When Ir(111) with adsorbed BHOC(CF3)(CHC(CF3)(O)) is calculated with rev-vdW-DF2 (remark: some starts fell apart, so it may be short-lived), the Bader charge on the adsorbate (net) is -0.46 e, the work function shift on adsorption at 1 adsorbate per 1.61 nm² is 0.21 eV and the highest harmonic vibrational frequency of the adsorbate is 3020 cm^-1.
We ran harmonic transition-state theory on r2SCAN+rVV10//rev-vdW-DF2 on the reaction C2* → 2 C* on Si-terminated hexagonal MoSi2(10-11) (remark: the same calculation in rev-vdW-DF2 missed its lab check on barriers; the surface itself rearranges; a lower path, on which other bonds change too, may exist) and found that its log10 of the forward rate constant in s⁻¹ at 200 °C is -9.9, its log10 of the forward rate constant in s⁻¹ at 300 °C is -5.8, its log10 of the forward rate constant in s⁻¹ at 400 °C is -2.9 and its log10(k_rev/s⁻¹) at 300 °C, per site at unit coverages is -12.7.
When a Ga atom (bonded to 4 O; 3.46 Å from the defect) at an O vacancy (charge 0; the missing O was bonded to 1 Ga and 2 Zn; nearest metals Zn at 1.4 Å, Ga at 1.5 Å, Zn at 2.2 Å, Ga at 3.2 Å and Ga at 3.5 Å) in a-Ga-Zn-O (cation ratio Ga:Zn = 1:2) is calculated with LAK on r2SCAN geometries (remark: such values missed their lab check; a learned potential made the glass), the C_Q(⁷¹Ga) is -9.9 MHz.
We ran rev-vdW-DF2 on substrate-free 1L 2H-WS2 with one Ge adatom (remark: not checked against measurements) and found that its formation energy when neutral (from diamond-structure Ge) is 2.66 eV.
We ran r2SCAN+rVV10 on the reaction C2H5O* + H2 → EtOH + H* at a full inhibitor layer of ethanol (bound by EtOH + OH* → C2H5O* + H2O; 3.4 per nm²) on amorphous SiO2 with 4.1 OH per nm² (1.45 nm² cell) (remark: one patch of a glass that a learned potential made; the saddle covers only part of the step; the slab has a lower form) and found that its dTS(H–O) of the bond formed in the reaction is 1.13 Å, its dTS(H–Si) of the bond formed in the reaction is 1.68 Å, its H-H separation in the transition state, bond broken in the reaction is 1.15 Å, its dTS(O–Si) of the bond cleaved in the reaction is 1.80 Å, its lower bound on ν_imag of the transition state is 1149 cm^-1 and its ZPE correction to ETS (reference: separated reactants) is 0.13 eV.
When a free-standing HfO2 slab (parent phase: monoclinic P21/c, orientation: (100), cation layers: 6) (H2O adsorbed on both faces, 3 per 27 Å² on each) is calculated with one-shot HSE06 on r2SCAN+rVV10 orbitals and geometries (remark: this method missed its lab check; some molecules are loosely bound and turn easily; sensitive to the arrangement of H; the k-mesh can miss a band edge), the ionization energy from the bulk VBM at the surface with the higher vacuum level is 8.47 eV and the ionisation energy I from bulk Ev at the face with lower E_vac is 7.24 eV.
When the aqueous reaction H4O6Si4 (SMILES O1[SiH]2O[SiH]3O[SiH]1O[SiH](O2)O3) + H3PO4 → H7O10PSi4 (SMILES O=P(O)(O)O[SiH]1O[SiH]2O[SiH](O)O[SiH](O2)O1) (non-ionized species at 1 mol·L⁻¹ in pure water, solvent not modeled explicitly) is calculated with PBE0-D3(BJ)/SMD//B3LYP-D4 (remark: checked against only a few measurements), the change in Gibbs energy on reaction at 25 °C is -58.3 kJ/mol.
We ran scalar-relativistic Hartree-Fock on the Kr–Ba pair (neutral atoms, isolated) (lowest state identified, atoms colliding head-on, vs. initial relative kinetic energy) (remark: not checked against measurements) and found that its turning-point distance for a collision energy of 1000 eV is 0.700 Å and its turning-point distance for a collision energy of 3000 eV is 0.4912 Å.
We ran r2SCAN+rVV10 on a short-circuited metal-ferroelectric-metal capacitor of P4mm PbZr0.5Ti0.5O3(001) with SrO-terminated SrMoO3(001) as the metal (17 cation planes thick, ending in (Zr,Ti)O2, ordered alloy, cubic perovskite SrMoO3 strained to fit the film, abrupt single-domain model) (remark: not checked against measurements) and found that its through-thickness strain in the middle of the film relative to bulk strained to the same in-plane lattice is -1.3 % and its average out-of-plane polar cation–anion displacement in the bulk is 0.42 Å.
When an O atom (bonded to 3 Zn; 3.25 Å from the defect) at interstitial H (charge -1; as H on metal; nearest metals Zn at 1.6 Å, Zn at 1.7 Å, Zn at 2.2 Å, Zn at 2.8 Å and Zn at 3.2 Å) in a-Ga-Zn-O (cation ratio Ga:Zn = 1:5) is calculated with LAK on r2SCAN geometries (remark: such values missed their lab check; a learned potential made the glass; usually not the lowest form at this charge; includes a lasting rearrangement of the glass), the ¹⁷O NMR quadrupolar coupling parameter C_Q is 2.67 MHz.
We ran DFT (PBEsol) on migration of the arsenic interstitial in 3C-SiC (space group F-43m) (path: the lowest for long-range travel, charge +1) (remark: a change of spin could lower the barrier; a rival form or path lies close; not checked against measurements) and found that its migration volume (positive if pressure raises the barrier) is -5.9 Å³, its strain derivative of the migration barrier for biaxial strain in the (001) plane (tensile positive), minimum over orientations is 59 meV/%, its strain derivative of the migration barrier for biaxial strain in the (001) plane (tensile positive), maximum over orientations is 153 meV/%, its minimum strain derivative of the migration barrier over orientations, uniaxial stress along [110] (tensile strain positive) is -36 meV/% and its maximum strain derivative of the migration barrier over orientations, uniaxial stress along [110] (tensile strain positive) is 152 meV/%.
When gaseous AsH2I (name: iodoarsine) is calculated with PBE0-D3(BJ)//ωB97X-D3(BJ) (remark: not checked against measurements; the ion may have a lower form), the IE_ad is 9.21 eV.